Task: estimate the DFT (r2SCAN) result for the (0001) surface plane of Fe3 Pt1 (R-3m) (4.3 Å film).
Answer: N(E) within ~0.2 eV of EF 0.560 states/eV per atom, near-EF spin polarization -56.12 % and maximum spin magnetic moment on a single atom 3.132 μB